tetragonal Sc4TiN5 [I4/mmm] by r2SCAN -> spread of the SC gap Δ(k) over the FS (r2SCAN, incl. any SOC correction) 354 %, intrinsic London penetration depth from r²SCAN, with any correction for spin-orbit coupling 65 nm, clean-limit coherence length (r2SCAN, with any SOC correction) 1003 nm, λ × mean-squared phonon energy from r2SCAN (SOC correction included, if any) 730 meV², Allen-Dynes logarithmic average frequency ωln (r2SCAN, any SOC correction included) 34.4 meV
Ca3TmRh8 [R3m] by r2SCAN -> spread of the SC gap Δ(k) over the FS (r2SCAN, incl. any SOC correction) 29 %, intrinsic London penetration depth from r²SCAN, with any correction for spin-orbit coupling 58 nm, clean-limit coherence length (r2SCAN, with any SOC correction) 40 nm, λep⟨(ħω)²⟩ 189.2 meV², Allen-Dynes logarithmic average frequency ωln (r2SCAN, any SOC correction included) 13.5 meV
Nb3GaC [Cmcm] by r2SCAN -> spread of the SC gap Δ(k) over the FS (r2SCAN, incl. any SOC correction) 62 %, intrinsic London penetration depth from r²SCAN, with any correction for spin-orbit coupling 73 nm, clean-limit coherence length (r2SCAN, with any SOC correction) 194 nm, λ × mean-squared phonon energy from r2SCAN (SOC correction included, if any) 440 meV², Allen-Dynes logarithmic average frequency ωln (r2SCAN, any SOC correction included) 20.7 meV
rhombohedral Y3Pd2 [R-3] by r2SCAN -> spread of the SC gap Δ(k) over the FS (r2SCAN, incl. any SOC correction) 20 %, intrinsic London penetration depth from r²SCAN, with any correction for spin-orbit coupling 137 nm, clean-limit coherence length (r2SCAN, with any SOC correction) 66 nm, λ × mean-squared phonon energy from r2SCAN (SOC correction included, if any) 77 meV², logarithmically averaged phonon energy ħω_log 7.6 meV
MnP-type molybdenum monoarsenide by r2SCAN -> spread of the SC gap Δ(k) over the FS (r2SCAN, incl. any SOC correction) 58 %, intrinsic London penetration depth from r²SCAN, with any correction for spin-orbit coupling 79 nm, clean-limit coherence length (r2SCAN, with any SOC correction) 241 nm, λ × mean-squared phonon energy from r2SCAN (SOC correction included, if any) 207 meV², Allen-Dynes logarithmic average frequency ωln (r2SCAN, any SOC correction included) 17.7 meV
rhombohedral AlGeO2 [R-3m] by r2SCAN -> spread of the SC gap Δ(k) over the FS (r2SCAN, incl. any SOC correction) 68 %, intrinsic London penetration depth from r²SCAN, with any correction for spin-orbit coupling 37 nm, clean-limit coherence length (r2SCAN, with any SOC correction) 328 nm, λ × mean-squared phonon energy from r2SCAN (SOC correction included, if any) 359 meV², Allen-Dynes logarithmic average frequency ωln (r2SCAN, any SOC correction included) 14.9 meV